We ran r2SCAN+rVV10//rev-vdW-DF2 on the reaction MoCp2Cl2* → MoCp2Cl* + Cl* on Mo(110) precovered with 1.7 (Cp) per nm² (1.75 nm² cell) (remark: the same calculation in rev-vdW-DF2 missed its lab check on clean surfaces' barriers; the path may rise further; any barrier to entering the layer is left out; only an estimate, as no saddle converged; further bonds break past the saddle) and found that its apparent activation energy relative to the gas-phase reactant is -2.43 eV.

We ran rev-vdW-DF2 on the reaction SiCl3N(C(CH3)(NCH3))(CH3)* → Me-amd* + SiCl3* on Co/Si-terminated CoSi2(110) (Me-amd: N,N'-dimethylacetamidinate) (remark: this method missed its lab check; the saddle is mainly another motion than the bond's breaking) and found that its apparent activation energy relative to the gas-phase reactant is -0.11 eV.

When CH3OH(ads) → CH2OH(ads) + H(ads) on Ru(0001) with 1.3 nm⁻² of preadsorbed 1,5-cyclooctadiene (1.59 nm² cell, cod: 1,5-cyclooctadiene) is calculated with optB88-vdW//rev-vdW-DF2 (remark: the same calculation in rev-vdW-DF2 missed its lab check on clean surfaces' barriers; any barrier to entering the layer is left out), the apparent activation energy relative to the gas-phase reactant is 0.28 eV.

We ran rev-vdW-DF2 on the reaction RhCl(PF3)2* → RhCl(PF3)* + PF3* on Rh(211) precovered with 11.2 B per nm² (1.78 nm² cell) (remark: this method missed its lab check on clean surfaces' barriers; the surface itself rearranges) and found that its apparent activation energy relative to the gas-phase reactant is -4.01 eV.

When the reaction HCOOH* → HCO* + OH* on Ir(111) precovered with 2.9 PF3 per nm² (1.03 nm² cell) is calculated with rev-vdW-DF2 (remark: this method missed its lab check on clean surfaces' barriers; any barrier to entering the layer is left out), the apparent activation energy relative to the gas-phase reactant is -0.31 eV.

When Si2H6(ads) → SiH3SiH2(ads) + H(ads) on Me-amd-precovered (3.2 nm⁻²) Co/Si-terminated CoSi(100) (1.56 nm² cell, Me-amd: N,N'-dimethylacetamidinate) is calculated with RPBE//rev-vdW-DF2 (remark: the layer has a lower arrangement that the search missed), the apparent activation energy relative to the gas-phase reactant is 1.16 eV.

We ran RPBE//rev-vdW-DF2 on the reaction Cu(hfac)(cod)* → Cu(hfac)* + cod* on Al-terminated θ-CuAl2(001) precovered with 3.8 C2H5 per nm² (1.83 nm² cell, cod: 1,5-cyclooctadiene, hfac: hexafluoroacetylacetonate) (remark: the surface itself rearranges; the layer rearranges into a higher form than its reference, and a lower one may exist; further bonds break past the saddle) and found that its apparent activation energy relative to the gas-phase reactant is 1.68 eV.

When the reaction AlH(CH3)2* → AlH(CH3)* + CH3* on the Al/Sc termination of Al3Sc(111) precovered by Cl at 8.6 per nm² (1.16 nm² cell) is calculated with RPBE//rev-vdW-DF2 (remark: any barrier to entering the layer is left out), the apparent activation energy relative to the gas-phase reactant is 1.30 eV.